Simulation summary

According to PET-OMat-S (machine-learned potential), the (100) surface plane of Cu1 Ni3 [Imm2, #44] (3.7 Å thick film) has a surface energy of 2.23 J/m2.

According to LDA, the (100) surface plane of Ge1 La1 P1 Ru2 [I4mm, #107] (4.1 Å thick film) (remark: doubtful: it includes the strain energy of another functional's geometry) has a surface energy of 1.96 J/m2.